crystal & symmetry & case & method & remark & mean outward relaxation of the nearest neighbours around the defect [Å] & largest displacement magnitude among host-lattice atoms [Å] \\
\hline
In4AlP2As3 & Imm2 & neutral In-on-As antisite (site 3 of 3), 30-atom cell & r²SCAN & - & 0.127 & 0.212 \\
Cd3SSeTe & Pm & neutral Se-on-S antisite (site 1 of 2), 24-atom cell & HSE06 & - & 0.078 & 0.101 \\
Fe5Al3 & Im-3m & neutral Fe-on-Al antisite, 32-atom cell & r²SCAN & - & -0.032 & 0.082 \\
CsKO2 & C2/c & neutral Cs vacancy, 32-atom cell & r²SCAN & doubtful: the cell's symmetry or starting geometry may have kept it from a lower structure & 0.037 & 0.579 \\
Ba3Pd2Ag7 & C2/m & neutral Pd vacancy, 36-atom cell & PBEsol & - & -0.018 & 0.101 \\
Ga$_3$Al$_5$N$_7$As & Cm & neutral vacant Ga site (Va$_{Ga}$) (site 1 of 3), 32-atom cell & r²SCAN & - & -0.163 & 1.398 \\
Cd$_2$Zn$_4$S$_5$Se & Cm & neutral Zn-on-Cd antisite (Zn$_{Cd}$) (next to 4 S), 36-atom cell & HSE06 & - & -0.148 & 0.155 \\
K$_2$TiS$_3$ & C2/c & neutral vacant S site (Va$_{S}$) (3-fold site), 24-atom cell & r²SCAN & - & 0.431 & 1.310 \\
V$_2$S & P4/nmm & neutral vacant S site (Va$_{S}$), 24-atom cell & r²SCAN+D3(BJ) & - & -0.013 & 0.090 \\
Hf$_3$AuCu$_2$Zn$_3$ & P31m & neutral Hf-on-Cu antisite (Hf$_{Cu}$), 27-atom cell & r²SCAN & - & 0.105 & 0.183 \\
Ti$_2$VMo$_5$ & I4/mmm & neutral Mo-on-vanadium antisite (Mo$_{V}$), 32-atom cell & r²SCAN & - & 0.010 & 0.022 \\
RbMnSe$_2$ & I-4m2 & neutral vacant Se site (Va$_{Se}$), 36-atom cell & PBEsol & - & 1.196 & 1.222 \\
Pb$_3$SnS$_4$ & Amm2 & neutral S-on-Pb antisite (S$_{Pb}$) (site 1 of 2), 24-atom cell & r²SCAN+rVV10 & - & 0.059 & 0.212 \\
VCr$_2$Mn$_3$ & P4/mmm & neutral vacant Mn site (Va$_{Mn}$) (next to 4 Cr and 4 V), 24-atom cell & r²SCAN & - & -0.050 & 0.114 \\
Ca2IrCuN & P4/mmm & neutral N vacancy, 30-atom cell & r²SCAN & - & -0.150 & 0.150 \\
shandite-type Pd$_3$Pb$_2$Se$_2$ & - & neutral vacant Se site (Va$_{Se}$), 28-atom cell & r²SCAN & - & -0.051 & 0.211 \\